Calculated properties

r²SCAN+rVV10 gives the Al-ended LiAlO2(101) (γ-LiAlO2 structure)/V(110) interface (remark: this method failed a lab check: a work of adhesion's change between two substrates) a work of separation of 2.33 J/m², a Wad (capped at 2γ_metal) of 2.33 J/m² and a contact angle (CA) of 102 °.